A Hf atom (bonded to 7 O at 2.05 to 2.28 Å; 5.4 Å into the orthorhombic Hf0.5Zr0.5O2 from the electrode's outer plane that the polarization points away from) in a stack of TiN(111)/o-Hf0.5Zr0.5O2/TiN(111) capacitor with 5.6 excess O atoms/nm² was studied in r2SCAN meta-GGA (remark: one small model of the interface; the oxide has a head-to-head domain wall), where its ground-state QTAIM charge of Hf equals 2.73 e. A Hf atom (in Cl3Hf; bonded to 3 Cl, and to 3 Ru of the surface) of the adsorbed product of the step HfCl4 → HfCl3* + Cl* on clean Ru(0001) surface (coverage = 0.99/nm2) was studied in r2SCAN on r2SCAN+rVV10 geometries (remark: the product may have lower forms), where its ground-state QTAIM charge of Hf equals 1.97 e, its final-state partial charge on Hf from Bader analysis, including the charge of the core hole equals 1.66 e and its Bader electrons gained by the adsorbate upon core-hole creation (overestimates the charge transfer) equals 1.14. Within r2SCAN (VASP), Hf_Si at the (4,4) quadruple Shockley stacking fault (4SSF) on (0001) in silicon carbide [#186] (4H polytype, Zhdanov stacking sequence running towards the silicon face, in the 0 charge state) is found to have a Q_Bader(Hf), site nearest the fault plane of 2.0 e, a minimum Hf–C separation for the site nearest the fault plane of 2.089 Å, a distance of the Hf atom from its nominal position when occupying the site nearest the fault plane of 0.00 Å, a net atomic charge of Hf from Bader analysis, far from the fault of 2.0 e, a distance from Hf to its nearest C neighbor in the bulk-like region far from the fault of 2.092 Å and a Hf off-site displacement (far from the fault plane) of 0.06 Å. Within r2SCAN meta-GGA, the S–F complex (S_O–F_i) in monoclinic hafnia [#14] (charge -1, on the O site with 3 Hf at 2.04 to 2.14 Å, atom: Hf with 6 O at 2.04 to 2.38 Å, 1 F at 2.14 Å and 1 S at 2.41 Å, 2.1 Å from the defect) is found to have a Hf Bader charge q (ground state) of 2.57 e and a change in Hf Bader charge relative to the perfect crystal of -0.08 e. Within r2SCAN on r2SCAN+rVV10 geometries, a Hf atom (in C9H17HfN2; bonded to 2 N and 5 C, and to 2 O of the surface) of reacted HfCp(NMe2)3 (split into C9H17HfN2 (on Mo and O) and C2H6N (on Mo)) on Mo(110), with half a layer of O in threefold hollows (2×1) (coverage 0.89 per nm²) (remark: other products may be lower) is found to have a ground-state QTAIM charge of Hf of 2.32 e, a final-state partial charge on Hf from Bader analysis, including the charge of the core hole of 2.19 e and a Bader electrons gained by the adsorbate upon core-hole creation (overestimates the charge transfer) of 0.79. A Hf atom (bonded to 4 I, and to N of the surface) of intact adsorbed HfI4 on β-Si3N4(0001) slab terminated by 6.0 NH2 and 6.0 NH per square nanometer of surface (coverage = 0.67/nm2) was studied in r2SCAN on r2SCAN+rVV10 geometries (remark: less sure, as electrons probably drifted into a level that the hole pulls down), where its final-state partial charge on Hf from Bader analysis, including the charge of the core hole equals 1.85 e and its Bader electrons gained by the adsorbate upon core-hole creation (overestimates the charge transfer) equals 0.26. A Hf atom (bonded to 4 Cl, and to 2 O of the surface) of intact adsorbed HfCl4 on α-quartz SiO2(0001) with a geminal silanol surface concentration of 9.7 × 10¹⁴ cm⁻² (coverage = 0.70/nm2) was studied in r2SCAN on r2SCAN+rVV10 geometries, where its ground-state QTAIM charge of Hf equals 2.45 e, its final-state partial charge on Hf from Bader analysis, including the charge of the core hole equals 2.48 e and its Bader electrons gained by the adsorbate upon core-hole creation (overestimates the charge transfer) equals 0.17. The C–vacancy complex (C_O–V_O) in HZO [#7] (polar orthorhombic, plane-by-plane Hf/Zr (001) stacking, charge q = -2, at the O position with 2 bonds to Hf (d = 2.13–2.25 Å) and 2 to Zr (d = 2.13–2.26 Å) and that with 2 bonds to Hf (d = 2.12–2.24 Å) and 2 to Zr (d = 2.15–2.26 Å)) was studied in r2SCAN meta-GGA, where its net Bader charge of one hafnium atom located 3.0 Å from the center of the defect, for the lower-valued of 2 kinds of site there equals 2.04 e, its net Bader charge of one hafnium atom located 3.0 Å from the center of the defect, for the higher-valued of 2 kinds of site there equals 2.54 e, its mean QTAIM charge q(Hf) of 2 atoms 3.1 Å from the centre of the defect equals 2.50 e, its QTAIM charge of a single O atom 3.1 Å away from the defect centre equals -1.33 e, its QTAIM charge of a single O atom 3.2 Å away from the defect centre equals -1.34 e and its QTAIM charge of a single O atom 3.7 Å away from the defect centre equals -1.37 e. Within r2SCAN on r2SCAN+rVV10 geometries, a Hf atom (in C9H24HfN3; bonded to 3 N, and to 2 Ge of the surface) of the adsorbed product of the step Hf(NEtMe)4 → Hf(NEtMe)3* + NEtMe* on bare Ge(100) in the p(2×2) buckled-dimer reconstruction (coverage = 0.78/nm2) (remark: the product may have lower forms; less sure, as electrons probably drifted into a level that the hole pulls down) is found to have a final-state partial charge on Hf from Bader analysis, including the charge of the core hole of 1.77 e and a Bader electrons gained by the adsorbate upon core-hole creation (overestimates the charge transfer) of 0.84. A Hf atom (bonded to 5 O at 2.02 to 2.13 Å and 1 N at 2.19 Å; 2.3 Å into the amorphous HfO2 from the electrode's outer plane) in a stack of a-HfO2 between two TiN(001) contacts was studied in r2SCAN meta-GGA (remark: one small model of the interface; the stack has a lower, rebuilt form), where its ground-state QTAIM charge of Hf equals 2.63 e and its increase in electron population on the core-hole atom from states within about 1 eV of the Fermi energy equals 0.49. A Hf atom (bonded to 4 Cl, and to 2 As and Ga of the surface) of intact adsorbed HfCl4 on bare GaAs(110) (coverage 0.74 per nm²) was studied in r2SCAN on r2SCAN+rVV10 geometries, where its ground-state QTAIM charge of Hf equals 2.29 e. Within r2SCAN on r2SCAN+rVV10 geometries, a Hf atom (bonded to 4 Cl, and to 2 F of the surface) of intact adsorbed HfCl4 on AlN(0001) with 0.75 F per top-layer Al atom (coverage = 1.00/nm2) (remark: the slab has an unscreened polarization field; a bond of the surface opens) is found to have a ground-state QTAIM charge of Hf of 2.50 e, a final-state partial charge on Hf from Bader analysis, including the charge of the core hole of 2.53 e and a Bader electrons gained by the adsorbate upon core-hole creation (overestimates the charge transfer) of 0.21.